Simulation summary

Compound	Symmetry	Method	Resistivity times mean free path along worst axis [×10⁻¹⁶ Ω m²]
SrPdCuAs2	P4/nmm	r2SCAN meta-GGA	46.6